According to r2SCAN, indium zirconium tantalum oxide (InZr₂TaO₈) [P1̄, no. 2] has a shear modulus of 106 GPa and a Young's modulus of 274 GPa.